First-principles data

| crystal | symmetry | system | functional | plasma energy of the free electrons [eV] |
|---|---|---|---|---|
| SrAuZn | Pnma | - | r2SCAN+rVV10, from the optical spectrum | 4.55 |
| beta-ZrSi | Cmcm | - | r2SCAN+rVV10, from the optical spectrum | 3.70 |
| PdAs | Fm-3m | wavelength: 532, thickness: 10 | PBEsol, from the optical spectrum | 8.92 |
| BaPb₂AuO₆ | Cmmm | wavelength: 633, thickness: 200 | PBEsol, from the optical spectrum | 2.15 |
| K2MgPd2 | P4/nmm | - | r2SCAN, from the optical spectrum | 4.35 |
| BaGa₄B₅ | P4/mmm | - | r2SCAN, from the optical spectrum | 4.58 |
| Sr2AuSi3 | Fmmm | - | r2SCAN, from the optical spectrum | 1.75 |
| OsO2Cl | P4/mmm | - | r2SCAN, from the optical spectrum | 5.53 |
| ScIr₇ | Fm-3m | - | r2SCAN, from the optical spectrum | 7.38 |
| Ca2Au3 | I4/mmm | - | r2SCAN, from the optical spectrum | 4.43 |
| NiBe | Pm-3m | wavelength: 555, thickness: 10 | PBEsol, from the optical spectrum | 6.57 |
| CsBrF | P4/mmm | - | r2SCAN, from the optical spectrum | 3.42 |